Calculated properties

bare Co(0001) slab, surface Co atom (bonded to 9 Co, and to S of the adsorbate; level with the adsorbate-free surface's top heavy atom) beside reacted thiophene (rearranged), surface coverage 1.19 nm⁻² by RPBE ΔSCF on r²SCAN+rVV10 geometries (remark: its lab check passed, but had no case like this; its calibration, in a metal, may not carry over; other products may be lower; about the mean of a spin-split line) -> Co 2p3/2 core-level binding energy (CLBE, Fermi-level reference, aligned to one measured peak) 778.25 eV
adsorbate-free (111) surface of CoSi₂ with Si/Co/Si as its top three atomic layers, surface Co atom (bonded to 7 Si, and to Br of the adsorbate; 0.5 Å below the adsorbate-free surface's top heavy atom; one of 2 alike) beside reacted Br2 (split into 2 × Br (on Co and Si)), surface coverage 0.91 nm⁻² by RPBE ΔSCF on r²SCAN+rVV10 geometries (remark: its lab check passed, but had no case like this; its calibration, in a metal, may not carry over; other products may be lower) -> Co 2p3/2 core-level binding energy (CLBE, Fermi-level reference, aligned to one measured peak) 778.29 eV